| Crystal | Space group | Functional | Remark | Mean first-shell distance ⟨R⟩ for the Zn site [angstrom] |
|---|---|---|---|---|
| Zn2V2Se3S3 | Pm | r2SCAN meta-GGA | doubtful: the result may have an error that comes from the set-up or the analysis | 2.731 |